According to LAK on r²SCAN geometries, a Ga atom (bonded to 4 O; 3.68 Å from the defect) at interstitial H (charge -1; as H on metal; nearest metals Zn at 1.6 Å, Zn at 1.8 Å, Zn at 3.3 Å, Ga at 3.4 Å and Ga at 3.7 Å) in low-density a-InGaZnO$_4$ (ρ = 5.24 g/cm³) (remark: such values missed their lab check; a learned potential made the glass; usually not the lowest form at this charge) has a quadrupole coupling C_Q of ⁷¹Ga of -10.4 MHz.